At the HSE06 level, a Cr interstitial defect in AlGaSb$_{2}$ (space group #115) (ordered alloy) (remark: this charge state isn't settled) shows a distance from the Cr atom to its nearest neighbour, Ga (charge +1) of 2.72 Å.